DFT results

DFT-r2SCAN predicts that the (201) tetragonal Nb2Si2W surface [P4/mbm] has an electron work function of 4.6 eV. DFT-r2SCAN predicts that monoclinic CDy2O [C2/c] (remark: 4f moments left out) has a magnetization M of 0.0 Bohr magnetons per atom.